Computed values

Formula & Space group & Functional & Result & measured \\
\hline
AcBiOSe2 & P4/nmm & r2SCAN shifted to the HSE06 gap+SOC & static refractive index n(0) 4.40; ion-clamped dielectric constant 19.3; index of refraction at 589 nm 2.87; double refraction at long wavelengths 1.893; optical birefringence at 589 nm 0.048; optical absorption edge at 1 μm⁻¹ (direct transitions only) 0.52 eV & - \\
Mg2MnTe3 & Cc & r2SCAN+rVV10 shifted to the HSE06 gap & static refractive index n(0) 2.31; ion-clamped dielectric constant 5.34; index of refraction at 589 nm 2.45; double refraction at long wavelengths 0.013; optical birefringence at 589 nm 0.022; ν$_d$ 12 & - \\
Na$_2$HgZrSe$_4$ & P2/m & r2SCAN+rVV10 shifted to the HSE06 gap & static refractive index n(0) 2.94; ion-clamped dielectric constant 8.63; index of refraction at 589 nm 3.81; double refraction at long wavelengths 0.521; optical birefringence at 589 nm 1.509; optical absorption edge at 1 μm⁻¹ (direct transitions only) 1.12 eV & - \\
AgMn2PaO6 & R3 & r2SCAN+U shifted to the HSE06 gap & static refractive index n(0) 2.71; ion-clamped dielectric constant 7.33; index of refraction at 589 nm 3.34; double refraction at long wavelengths 0.145; optical birefringence at 589 nm 0.502; optical absorption edge at 1 μm⁻¹ (direct transitions only) 1.90 eV & - \\
Cs$_5$IF$_4$ & C2/m & r2SCAN+rVV10 shifted to the HSE06 gap & static refractive index n(0) 1.61; ion-clamped dielectric constant 2.61; index of refraction at 589 nm 1.64; double refraction at long wavelengths 0.029; optical birefringence at 589 nm 0.032; ν$_d$ 42 & - \\
SrMn$_2$As$_2$ & I4/mmm & r2SCAN shifted to the HSE06 gap & static refractive index n(0) 3.36; ion-clamped dielectric constant 11.3; index of refraction at 589 nm 3.75; double refraction at long wavelengths 0.088; optical birefringence at 589 nm 0.399; optical absorption edge at 1 μm⁻¹ (direct transitions only) 1.38 eV & - \\
Li$_2$NiF$_4$ (dilithium nickel tetrafluoride) & Imma & r2SCAN+U shifted to the HSE06 gap & static refractive index n(0) 1.45; ion-clamped dielectric constant 2.10; index of refraction at 589 nm 1.46; double refraction at long wavelengths 0.015; optical birefringence at 589 nm 0.016; ν$_d$ 84 & - \\
Pb$_2$IBrF$_2$ & P4mm & r2SCAN+rVV10 shifted to the HSE06 gap & static refractive index n(0) 2.29; ion-clamped dielectric constant 5.24; index of refraction at 589 nm 2.40; double refraction at long wavelengths 0.194; optical birefringence at 589 nm 0.230; ν$_d$ 16 & - \\
HgMnPoO$_6$ & P312 & r2SCAN shifted to the HSE06 gap & static refractive index n(0) 2.55; ion-clamped dielectric constant 6.48; index of refraction at 589 nm 2.87; double refraction at long wavelengths 0.222; optical birefringence at 589 nm 0.304; optical absorption edge at 1 μm⁻¹ (direct transitions only) 2.26 eV & - \\
NaSnN & P6$_3$mc & r2SCAN+rVV10 shifted to the HSE06 gap & static refractive index n(0) 2.67; ion-clamped dielectric constant 7.10; index of refraction at 589 nm 3.04; double refraction at long wavelengths 0.347; optical birefringence at 589 nm 0.403; optical absorption edge at 1 μm⁻¹ (direct transitions only) 2.29 eV & - \\
CuZnO(AsO4) & Pnnm & r2SCAN shifted to the HSE06 gap & static refractive index n(0) 2.20; ion-clamped dielectric constant 4.86; index of refraction at 589 nm 2.75; double refraction at long wavelengths 0.388; optical birefringence at 589 nm 0.981; optical absorption edge at 1 μm⁻¹ (direct transitions only) 2.17 eV & - \\
C$_{10}$H$_4$F$_2$O$_2$S & Pnma & r2SCAN+rVV10 shifted to the HSE06 gap & static refractive index n(0) 1.83; ion-clamped dielectric constant 3.33; index of refraction at 589 nm 1.88; double refraction at long wavelengths 0.372; optical birefringence at 589 nm 0.422; ν$_d$ 20 & - \\
C$_{15}$H$_9$I$_2$N & P$\bar{1}$ & r2SCAN+rVV10 shifted to the HSE06 gap & static refractive index n(0) 1.96; ion-clamped dielectric constant 3.83; index of refraction at 589 nm 2.04; double refraction at long wavelengths 0.403; optical birefringence at 589 nm 0.480; ν$_d$ 15 & - \\
PbBeF$_4$ (lead tetrafluoroberyllate) & Pnma & r2SCAN+rVV10 shifted to the HSE06 gap & static refractive index n(0) 1.62; ion-clamped dielectric constant 2.63; index of refraction at 589 nm 1.64; double refraction at long wavelengths 0.016; optical birefringence at 589 nm 0.018; ν$_d$ 50 & PbBeF4 (phase not stated): refractive index = 1.612 (at 589 nm, least principal value) \\
CaCm$_2$Te$_4$ & P2/m & r2SCAN+rVV10 shifted to the HSE06 gap & static refractive index n(0) 2.82; ion-clamped dielectric constant 7.96; index of refraction at 589 nm 3.52; double refraction at long wavelengths 0.184; optical birefringence at 589 nm 0.533; optical absorption edge at 1 μm⁻¹ (direct transitions only) 1.96 eV & - \\
PtCOCl$_2$ & P4$_2$/m & r2SCAN+rVV10 shifted to the HSE06 gap & static refractive index n(0) 2.03; ion-clamped dielectric constant 4.10; index of refraction at 589 nm 2.11; double refraction at long wavelengths 0.387; optical birefringence at 589 nm 0.419; ν$_d$ 16 & - \\
CsOsF$_8$ & P4/nmm & r2SCAN shifted to the HSE06 gap & static refractive index n(0) 1.68; ion-clamped dielectric constant 2.84; index of refraction at 589 nm 1.72; double refraction at long wavelengths 0.037; optical birefringence at 589 nm 0.027; ν$_d$ 24 & - \\
RbGeI2Br & Cm & r2SCAN+rVV10 shifted to the HSE06 gap & static refractive index n(0) 2.62; ion-clamped dielectric constant 6.88; index of refraction at 589 nm 3.12; double refraction at long wavelengths 0.554; optical birefringence at 589 nm 0.985; optical absorption edge at 1 μm⁻¹ (direct transitions only) 1.05 eV & - \\
Y$_2$MnHfO$_6$ & P2$_1$/c & r2SCAN+U shifted to the HSE06 gap & static refractive index n(0) 2.00; ion-clamped dielectric constant 4.02; index of refraction at 589 nm 2.04; double refraction at long wavelengths 0.050; optical birefringence at 589 nm 0.055; ν$_d$ 41 & - \\
K2MgMo2O8·2H2O & P-1 & r2SCAN shifted to the HSE06 gap & static refractive index n(0) 1.76; ion-clamped dielectric constant 3.11; index of refraction at 589 nm 1.80; double refraction at long wavelengths 0.043; optical birefringence at 589 nm 0.045; ν$_d$ 35 & - \\
NaNi(SO4)F·2H2O & P21/m & r2SCAN+U shifted to the HSE06 gap & static refractive index n(0) 1.56; ion-clamped dielectric constant 2.42; index of refraction at 589 nm 1.57; double refraction at long wavelengths 0.017; optical birefringence at 589 nm 0.018; ν$_d$ 76 & - \\
Mn$_4$OF$_8$ & Cc & r2SCAN+U shifted to the HSE06 gap & static refractive index n(0) 1.66; ion-clamped dielectric constant 2.76; index of refraction at 589 nm 1.76; double refraction at long wavelengths 0.182; optical birefringence at 589 nm 0.278; ν$_d$ 5.4 & - \\
C$_{11}$H$_{11}$F$_3$N$_2$O$_4$S & P$\bar{1}$ & r2SCAN+rVV10 shifted to the HSE06 gap & static refractive index n(0) 1.69; ion-clamped dielectric constant 2.87; index of refraction at 589 nm 1.75; double refraction at long wavelengths 0.418; optical birefringence at 589 nm 0.509; ν$_d$ 16 & - \\
GeTe$_2$ (germanium ditelluride) & I$\bar{4}$2d & r2SCAN shifted to the HSE06 gap+SOC & static refractive index n(0) 3.29; ion-clamped dielectric constant 10.8; index of refraction at 589 nm 3.73; double refraction at long wavelengths 0.023; optical birefringence at 589 nm 0.348; optical absorption edge at 1 μm⁻¹ (direct transitions only) 1.53 eV & - \\
Cs$_2$AsH & Cmcm & r2SCAN+rVV10 shifted to the HSE06 gap & static refractive index n(0) 2.02; ion-clamped dielectric constant 4.08; index of refraction at 589 nm 2.37; double refraction at long wavelengths 0.134; optical birefringence at 589 nm 0.388; optical absorption edge at 1 μm⁻¹ (direct transitions only) 2.20 eV & - \\
K$_2$Li$_2$PuO$_4$ & C2/m & r2SCAN shifted to the HSE06 gap & static refractive index n(0) 1.78; ion-clamped dielectric constant 3.18; index of refraction at 589 nm 1.81; double refraction at long wavelengths 0.104; optical birefringence at 589 nm 0.118; ν$_d$ 39 & - \\
C$_{10}$H$_{20}$N$_2$O$_6$ & P2$_1$/c & r2SCAN+rVV10 shifted to the HSE06 gap & static refractive index n(0) 1.55; ion-clamped dielectric constant 2.39; index of refraction at 589 nm 1.56; double refraction at long wavelengths 0.072; optical birefringence at 589 nm 0.078; ν$_d$ 65 & - \\
ordered Rb$_{0.5}$K$_{1.5}$InCl$_3$ & C2/m & r2SCAN+rVV10 shifted to the HSE06 gap & static refractive index n(0) 1.77; ion-clamped dielectric constant 3.14; index of refraction at 589 nm 1.82; double refraction at long wavelengths 0.005; optical birefringence at 589 nm 0.003; ν$_d$ 20 & - \\
LiPb$_2$NpTe$_4$ & P2/m & r2SCAN+rVV10 shifted to the HSE06 gap & static refractive index n(0) 3.41; ion-clamped dielectric constant 11.7; index of refraction at 589 nm 3.99; double refraction at long wavelengths 0.145; optical birefringence at 589 nm 0.531; optical absorption edge at 1 μm⁻¹ (direct transitions only) 1.41 eV & - \\
wurtzite ZnTe & P63mc & r2SCAN shifted to the HSE06 gap+SOC & static refractive index n(0) 2.71; ion-clamped dielectric constant 7.33; index of refraction at 589 nm 3.00; double refraction at long wavelengths 0.025; optical birefringence at 589 nm 0.027; optical absorption edge at 1 μm⁻¹ (direct transitions only) 2.19 eV & ZnTe (sphalerite, F-43m): electronic permittivity = 7.28; ZnTe (zincblende, F-43m): refractive index = 2.8 (at 1030 nm) \\
CaAg$_2$CoF$_6$ & P2$_1$/c & r2SCAN+U shifted to the HSE06 gap & static refractive index n(0) 1.62; ion-clamped dielectric constant 2.62; index of refraction at 589 nm 1.64; double refraction at long wavelengths 0.004; optical birefringence at 589 nm 0.005; ν$_d$ 48 & - \\
CsRb$_2$HgF$_6$ & P2$_1$/c & r2SCAN shifted to the HSE06 gap & static refractive index n(0) 1.60; ion-clamped dielectric constant 2.56; index of refraction at 589 nm 1.71; double refraction at long wavelengths 0.067; optical birefringence at 589 nm 0.105; optical absorption edge at 1 μm⁻¹ (direct transitions only) 1.61 eV & - \\